DFT results

monoclinic HfO2 (P21/c), Pd on Hf's site, net spin 1 μB at charge -1 and 0 μB at charge -2, in a metastable form at charge -1
functional: HSE06 + one-dimensional multiphonon theory
remark: the carrier changes its orbital on the way; the host also self-traps holes; from an extrapolated curve; other routes probably dominate; such values missed their lab check badly, and real capture can be far faster
direct multiphonon hole capture cross-section at 150 K, charge state -2: 3e-15 cm²